SnSiO4 (P-421m), (100) surface, 4.5 Å film by RPBE => ionization energy 7.73 eV
trigonal GaInSe2 (No. 156), 2D slab, 2 layers by PBE+D3(BJ) => ionization energy 5.65 eV
MgSnCTe (R3m), (11-20) surface, 7.8 Å film by PBE => ionization energy 4.54 eV
Janus PtSSe (P3m1), sheet, 1 layer by r2SCAN (remark: doubtful) => ionization energy 6.64 eV
(0 1 0) monoclinic PbK2SiTe4 surface (No. 12), 6.3 Å film by WC => ionization energy 3.23 eV
GeBi2S2Te2, Se_S (6-fold site) in a sheet, 1 in 8 by PBE (remark: doubtful) => ionization energy 5.21 eV
CdI2-type magnesium dibromide, 2D slab, 2 layers by PBE => ionization energy 7.32 eV
(11-20) trigonal Zn3CdS4 surface (No. 156), 7.8 Å film by PBE+D3(BJ) => ionization energy 6.06 eV
monoclinic hafnium titanate (HfTiO4) (No. 12), (1 0 0) facet, 12.2 Å film by B3LYP => ionization energy 6.80 eV
W3Se5S, 2D slab by PBE (remark: doubtful) => ionization energy 4.98 eV
monoclinic diantimony trisulfide (Sb2S3) (No. 12), 2D slab, 2 layers by PBEsol+D3 => ionization energy 5.75 eV
(0 1 0) monoclinic ZnHg3Se2Te2 surface (No. 8), 6.6 Å film by WC => ionization energy 5.09 eV